Calculations on a (313̄)-oriented surface of monoclinic Mg-In-Ga compound Mg₅In₅Ga₂ [C2/m] (Mg₅In₅Ga₂-terminated, with Mg₅In₅Ga₂ beneath) with r2SCAN yield a work function of 3.8 eV.
With r2SCAN with HSE06 band edges, we obtain for Sr-site Li (LiSr) in orthorhombic strontium magnesium fluoride [Cmc2₁] (remark: further charges may be stable) an emission width at 300 K (electron capture at charge 0) of 1.08 eV.